When tetragonal Rh₃Al (P4/mbm) is calculated with LDA, the DOS near E_F (about ±0.4 eV) is 0.881 states/eV per atom.

When the point defect v_{Ba}[0] in tetragonal LiBaBi (P4/nmm) (pure-element reservoirs, 24-atom supercell) is calculated with r2SCAN+rVV10 (remark: doubtful), the E_f is 3.6 eV.

We ran r2SCAN+rVV10 on the (0 1 0) face of orthorhombic TaNiGe (Pnma) (5.6 Å thin film) and found that its work function Φ is 4.8 eV.

When the (11-20) face of hexagonal RbZnP (P-6m2) (10.1 Å thin film) is calculated with r2SCAN+D3(BJ), the valence band maximum below the vacuum level is 3.6 eV.

When trigonal Cs₂CoS₂F (P-3m1) is calculated with HSE06 (remark: doubtful), the hole effective mass (harmonic mean over directions) is 1.521 mₑ.

When a neutral Mn vacancy (site 3 of 4) in Mn7InN2 (P4/mmm) (40-atom cell) is calculated with HSE06, the DOS near E_F (about ±0.4 eV) is 0.376 states/eV per atom, the spin polarisation of the electronic states near the Fermi level is -46.66 %, the net spin magnetisation per cell is 100.7 Bohr magnetons and the highest spin magnetic moment among all atomic sites is 3.980 Bohr magnetons.

When orthorhombic Cs₂PdTeSe (Pmc2₁) is calculated with PBEsol, the relative permittivity ε_r (electronic contribution, averaged over directions) is 7.274 and the static refractive index n(0) averaged over directions is 2.697.

When Na substituting for Pd (site 1 of 3) in vysotskite (PdS) (P42/m) (6.25% Na) is calculated with r2SCAN, the a-axis lattice constant is 6.519 Å, the c lattice constant is 6.625 Å, the average bond length at the dopant site (4 nearest neighbors) is 2.636 Å and the volume change per atom is 1.150 %.

When Fe substituting for W in hexagonal WC (P-6m2) (1 in 18) is calculated with r2SCAN+rVV10 (remark: doubtful: it includes the strain energy of another functional's geometry), the substitution energy is 2.6 eV.

We ran r2SCAN+D3(BJ) on a two-dimensional structure of monoclinic TiMoSe₄ (C2/m) (1 layer thick) and found that its cleavage energy is 0.5 J/m².

When In2Al3Sb5 (Cm) is calculated with HSE06, the calculated largest gap near E_F is 1.241 eV and the calculated E_LUMO − E_HOMO is 1.241 eV.

When rhombohedral Zn₂TiSnO₆ (R3) is calculated with HSE06, the V/N is 11 Å^3/atom.

We ran PBEsol on tetragonal Al₂S₃ (I4₁md) and found that its C44 is 20.84 GPa, its Poisson's ratio (Voigt–Reuss–Hill average) is 0.246, its longitudinal wave speed c_L in a polycrystal is 5.157 km/s, its polycrystalline transverse sound velocity is 2.994 km/s and its elastic Debye temperature θ_D is 345.0 K.

When monoclinic SrNiGe₂ (P2/m) is calculated with r2SCAN+rVV10, the DOS near E_F (about ±0.4 eV) is 0.463 states/eV per atom.

When Ta6V7 (R-3m) is calculated with PET-OMat-S (machine-learned potential), the V/N is 16 Å^3/atom.

We ran HSE12s on the (0 1 0) face of monoclinic CsH₂N (P2₁/m) (10.4 Å thin film) and found that its E_vac − E_CBM is 0.9 eV.

We ran PBEsol on the (11-20) face of trigonal Ni₃Ga₂Al (P-3m1) (8.1 Å thin film) and found that its calculated band-gap energy is 0.0 eV.

We ran r2SCAN on the (11-20) face of rhombohedral V₂GaC (R-3m) (5.8 Å thin film) and found that its calculated band-gap energy is 0.0 eV.

When the (1 0 0) face of tetragonal CaCoNiSi₂ (I-4m2) (7.7 Å thin film) is calculated with r2SCAN+rVV10 (remark: doubtful: the cells may differ in a second way, such as a distortion that only some of them made, so their differences needn't come from the stated change), the work function Φ is 4.3 eV.

When a neutral S vacancy (site 2 of 3) in Ca6S5 (C2/m) (33-atom cell) is calculated with r2SCAN+D4, the calculated largest gap near E_F is 1.920 eV and the calculated E_LUMO − E_HOMO is 0.302 eV.

We ran PET-OMat-S+D3(BJ) (machine-learned potential) on the point defect v_{Se}[0] (site 1 of 5) in trigonal Ga₇AlSe₅S₃ (P3m1) (pure-element reservoirs, 48-atom supercell) and found that its E_f is 3.2 eV.

When the point defect W_{Cu}[0] in tetragonal WPt₂Cu (P4/mmm) (pure-element reservoirs, 32-atom supercell) is calculated with r2SCAN, the E_f is 1.4 eV.

We ran r2SCAN on the (110) surface of Hf4ZrC5 (I4/mmm) (4.6 Å film) and found that its mean nearest-neighbour (NN) spacing is 2.202 Å, its film thickness (nucleus to nucleus) is 2.245 Å and its smallest interatomic separation is 2.189 Å.

We ran PBEsol on the (1 0 0) face of tetragonal LaCuZnGa₂ (I-4m2) (4.3 Å thin film) and found that its work function Φ is 4.0 eV.